## bare Si(100) p(2×2) surface with tilted dimers, surface Si atom (bonded to 3 Si, and to C of the adsorbate; 0.4 Å below the adsorbate-free surface's top heavy atom) beside intact adsorbed Co(CO)3(NO), adsorption density 0.85 nm⁻²
r2SCAN+rVV10 results
Si-Si bond length (min): 2.33 Å
longest Si-Si bond distance: 2.38 Å
Si–C bond length to the adsorbate: 1.99 Å

## bare C54-TiSi2(001), surface Si atom (bonded to 3 Si and 3 Ti, and to O and Ru of the adsorbate; 0.3 Å below the adsorbate-free surface's top heavy atom) beside reacted RuO4 (split into O3Ru (on Si and Ti) and O (on Si and Ti)), coverage 0.64 per nm²
r2SCAN+rVV10 results
remark: the thin slab distorts; the surface is metastable, as it has a lower form; other products may be lower
Si-Si bond length (min): 2.35 Å
longest Si-Si bond distance: 2.51 Å
distance from Si to its nearest bonded Ti neighbour: 2.53 Å
d_max(Si–Ti): 3.06 Å
Si–O bond length to the adsorbate: 1.73 Å
Si–Ru bond length to the adsorbate: 2.36 Å